tetragonal Cs5Cl4I (space group P4/mmm, no. 123) was studied in PET-OMAD-S (machine-learned potential), where its mean atomic volume equals 41.8 Å³ per atom.